{"compound": "amorphous InGaZnO4 (cooled at 3 K/ps)", "system": "O atom (bonded to 1 In, 1 Ga and 2 Zn; 3.25 Å from the defect) at an O vacancy (charge 0; the missing O was bonded to 2 Ga and 2 Zn; nearest metals Ga at 1.5 Å, Zn at 1.8 Å, Zn at 1.9 Å, Ga at 2.4 Å and Zn at 3.5 Å)", "method": "HSE06 on r2SCAN geometries", "remark": "such values missed their lab check; a learned potential made the glass", "¹⁷O quadrupolar coupling constant C_Q [MHz]": -2.49}
{"compound": "tetragonal ZrNi2Si2 (zirconium nickel silicide)", "space_group": "I4/mmm, #139", "method": "r2SCAN", "remark": "not checked against measurements", "specific Sharvin conductance, (001) plane [×10¹⁵ S/m²]": 0.908, "specific Sharvin conductance, (100) plane [×10¹⁵ S/m²]": 0.699, "specific Sharvin conductance, (110) plane [×10¹⁵ S/m²]": 0.671, "specific Sharvin conductance, (101) plane [×10¹⁵ S/m²]": 0.747, "specific Sharvin conductance, (111) plane [×10¹⁵ S/m²]": 0.682, "ballistic conductance per area, mean over all planes [×10¹⁵ S/m²]": 0.774}
{"compound": "wz-GaN with a cation-site Lu concentration of 33.3%", "system": "(0001)-oriented film at +3% biaxial strain, single Ga32Lu16N48 special quasirandom structure", "method": "r2SCAN", "remark": "not checked against measurements", "lattice parameter a [angstrom]": 3.466, "unit-cell parameter c [angstrom]": 5.111}
{"compound": "gas-phase reaction TiF4(NH3) → TiF4 + NH3", "method": "ωB97M(2)//PBE0-D3(BJ)", "remark": "not checked against measurements", "BDE_298 [kJ/mol]": 74.0}
{"compound": "copper–yttrium neutral-atom pair in isolation", "system": "lowest electronic state identified", "method": "scalar-relativistic r2SCAN", "energy of the second-lowest electron configuration found relative to the lowest at r = 1 Å [eV]": 0.75, "energy of the second-lowest electron configuration found relative to the lowest at r = 1.1 Å [eV]": 0.70, "energy of the second-lowest electron configuration found relative to the lowest at r = 1.2 Å [eV]": 0.65, "energy of the second-lowest electron configuration found relative to the lowest at r = 1.3 Å [eV]": 0.57, "energy of the second-lowest electron configuration found relative to the lowest at r = 1.4 Å [eV]": 0.48, "energy of the second-lowest electron configuration found relative to the lowest at r = 1.5 Å [eV]": 0.36}
{"compound": "sulfur–hafnium neutral-atom pair in isolation", "system": "zero of energy at infinitely separated atoms, lowest electronic state obtained", "method": "scalar-relativistic PBE0", "remark": "not checked against measurements", "interaction energy ΔE_int at 0.25 Å [eV]": 10667.9, "interaction energy ΔE_int at 0.3 Å [eV]": 6775.7, "interaction energy ΔE_int at 0.35 Å [eV]": 4524.6, "interaction energy ΔE_int at 0.4 Å [eV]": 3137.4, "interaction energy ΔE_int at 0.45 Å [eV]": 2222.4, "interaction energy ΔE_int at 0.5 Å [eV]": 1593.1}
{"compound": "α-AlF3(01-12) at its fivefold site", "system": "ligand transfer F* + AlCl(CH3)2 → CH3* + AlFCl(CH3), which hands CH3 to a top Al atom (originally bonded to 5 F), 1.92 nm² cell", "method": "HSE06-D3(BJ)//r2SCAN+rVV10", "remark": "r2SCAN+rVV10 missed its lab check on barriers; a higher saddle may lie on the way; the saddle may be that of another motion", "intrinsic activation energy (relative to the adsorbed reactant) [eV]": 0.77, "saddle-point energy relative to the separated reactants [eV]": -1.35, "reverse activation energy from the adsorbed products [eV]": 0.45, "effective barrier including desorption, defined as the largest rise from any state to a later state [eV]": 3.01}
{"compound": "Sn_S defect in a free-standing 2H-WS2 monolayer", "method": "r2SCAN+rVV10", "remark": "such values missed their lab check", "(-1/-2) double acceptor level above the valence band [eV]": 2.42, "(-1/-2) double acceptor level below the conduction band [eV]": -0.45, "(-1/-2) charge transition level relative to the vacuum level [eV]": -3.53}